First-principles data

Task: estimate the DFT (r2SCAN) result for LaFe2Ge2 [I4/mmm, No. 139].
Answer: maximum local moment m_max 2.86 μ_B, magnetic polarization J 0.69 T, abs((N_↑ − N_↓)/(N_↑ + N_↓)) at EF 41 % and lowest energy among non-FM spin configurations, referenced to FM 12 meV per magnetic atom

Task: estimate the DFT (r2SCAN) result for Mn5Fe3 [Cmmm, No. 65].
Answer: maximum local moment m_max 3.67 μ_B, magnetic polarization J 1.02 T and abs((N_↑ − N_↓)/(N_↑ + N_↓)) at EF 84 %

Task: estimate the hybrid DFT (HSE06) result for TaNbO4 [C2/m].
Answer: maximum local moment m_max 0.34 μ_B, magnetic polarization J 0.00 T and lowest energy among non-FM spin configurations, referenced to FM -6.8 meV per magnetic atom

Task: estimate the DFT (r2SCAN) result for RuZn [P-6m2, No. 187].
Answer: maximum local moment m_max 0.92 μ_B, magnetic polarization J 0.40 T, abs((N_↑ − N_↓)/(N_↑ + N_↓)) at EF 23 % and lowest energy among non-FM spin configurations, referenced to FM 7 meV per magnetic atom

Task: estimate the DFT (r2SCAN) result for CaMnFeSi2 [I-4m2, No. 119].
Answer: maximum local moment m_max 3.03 μ_B, magnetic polarization J 0.00 T, abs((N_↑ − N_↓)/(N_↑ + N_↓)) at EF 0.00 % and lowest energy among non-FM spin configurations, referenced to FM -6 meV per magnetic atom

Task: estimate the DFT (r2SCAN) result for GdI4 [C2/m, No. 12].
Answer: maximum local moment m_max 7.01 μ_B, magnetic polarization J 0.00 T and lowest energy among non-FM spin configurations, referenced to FM -1 meV per magnetic atom

Task: estimate the DFT (r2SCAN) result for Ce4N3F [Cmmm] (remark: the magnetic order is undecided).
Answer: maximum local moment m_max 0.75 μ_B, magnetic polarization J 0.03 T, abs((N_↑ − N_↓)/(N_↑ + N_↓)) at EF 18 % and lowest energy among non-FM spin configurations, referenced to FM -21 meV per magnetic atom

Q: What does r²SCAN+U give for Fe2Ga2Sb2O9 [Pbam, No. 55]?
A: The maximum local moment m_max is 3.97 μ_B, the magnetic polarization J is 0.00 T and the lowest energy among non-FM spin configurations, referenced to FM is -15 meV per magnetic atom.

Task: estimate the DFT (r2SCAN) result for Mn3Si2Se6 [P-31c].
Answer: maximum local moment m_max 4.44 μ_B, magnetic polarization J 0.24 T and lowest energy among non-FM spin configurations, referenced to FM -50 meV per magnetic atom

Task: estimate the DFT (r2SCAN) result for YHf2Co9 [R-3m, No. 166].
Answer: maximum local moment m_max 1.79 μ_B, magnetic polarization J 0.83 T, abs((N_↑ − N_↓)/(N_↑ + N_↓)) at EF 57 % and lowest energy among non-FM spin configurations, referenced to FM 58 meV per magnetic atom

Q: What does DFT (r2SCAN) give for GdNiAl2 [Cmcm]?
A: The maximum local moment m_max is 7.10 μ_B, the magnetic polarization J is 1.19 T, the abs((N_↑ − N_↓)/(N_↑ + N_↓)) at EF is 40 % and the lowest energy among non-FM spin configurations, referenced to FM is 5 meV per magnetic atom.

Q: What does DFT (r2SCAN) give for AgV2O6 [P-1, No. 2]?
A: The maximum local moment m_max is 0.37 μ_B, the magnetic polarization J is 0.00 T and the lowest energy among non-FM spin configurations, referenced to FM is -46 meV per magnetic atom.

Task: estimate the DFT (r2SCAN) result for Mn3Fe2 [R-3m, No. 166] (remark: the magnetic order is undecided).
Answer: maximum local moment m_max 3.60 μ_B, magnetic polarization J 0.00 T, abs((N_↑ − N_↓)/(N_↑ + N_↓)) at EF 0.00 % and lowest energy among non-FM spin configurations, referenced to FM -49 meV per magnetic atom

Q: What does DFT (r2SCAN) give for BiMg2O4 [Fd-3m, No. 227]?
A: The maximum local moment m_max is 0.17 μ_B, the magnetic polarization J is 0.00 T and the lowest energy among non-FM spin configurations, referenced to FM is -7 meV per magnetic atom.

Q: What does r²SCAN+U give for CaV3O8 [C2/m] (remark: the magnetic order is undecided)?
A: The maximum local moment m_max is 0.78 μ_B, the magnetic polarization J is 0.07 T and the lowest energy among non-FM spin configurations, referenced to FM is 0.0 meV per magnetic atom.

Q: What does DFT (r2SCAN) give for ZrTi2Fe9 [R-3m, No. 166]?
A: The maximum local moment m_max is 2.60 μ_B, the magnetic polarization J is 1.27 T and the abs((N_↑ − N_↓)/(N_↑ + N_↓)) at EF is 8 %.